SnNa2H2F8 (C2/m, no. 12)
functional: r²SCAN
nearest neighbours (H–F): 0.96 Å
nearest neighbours (Sn–F): 1.97 Å
nearest neighbours (Na–F): 2.33 Å

Cr5V3 (Cmmm, no. 65)
functional: r²SCAN
nearest neighbours (V–Cr): 2.53 Å
nearest neighbours (Cr–Cr): 2.55 Å

Mg2PdPt (Cmmm)
functional: r²SCAN
nearest neighbours (Mg–Pd): 2.73 Å
nearest neighbours (Mg–Pt): 2.73 Å

GaF2 (C2/c, no. 15)
functional: r²SCAN
nearest neighbours (Ga–F): 1.86 Å